a dielectric-dependent hybrid+SOC predicts that β-In0.25Ga1.75O3/β-Al0.75Ga1.25O3 on β-Al0.25Ga1.75O3(010) has a CBM of β-Al0.75Ga1.25O3 relative to β-In0.25Ga1.75O3 of 1.04 eV, a calculated energy gap of β-In0.25Ga1.75O3 of 4.88 eV and a calculated energy gap of β-Al0.75Ga1.25O3 of 5.85 eV.
r2SCAN+rVV10 gives a film of TaN(10-10) [P-6m2] on orthorhombic YGe3(001) an ideal work of separation of 1.17 J/m², a d_min (film–substrate) of 2.05 Å and a Φ(TaN) − Φ(YGe3) of 1.38 eV.